[r2SCAN+rVV10] Pd3LaH6 (10-14) surface (space group R3, rhombohedral): surface formation energy = 0.84 J/m²
[r2SCAN+rVV10] AlHo3S6 (131) surface (space group Cmc2_1, orthorhombic): surface formation energy = 0.88 J/m²